First-principles data

1. InGaZnO$_4$ in the amorphous phase, H atom (of a hydroxyl; nearest O at 0.973 and 2.18 Å; its O has Ga at 2.15 Å (which has 3 O), In at 2.30 Å (5 O), In at 2.40 Å (6 O)) at interstitial H (charge -1; as a hydroxyl; nearest metals In at 2.5 Å, Ga at 2.6 Å, Ga at 2.7 Å, In at 2.8 Å and Ga at 2.9 Å): LAK on r²SCAN geometries (remark: such values missed their lab check, which had only other elements; a learned potential made the glass; metals trap two of the electrons, and in HSE06 such forms are almost never as stable as charge +1) NQCC C_Q for ²H 0.278 MHz, η (EFG) 0.04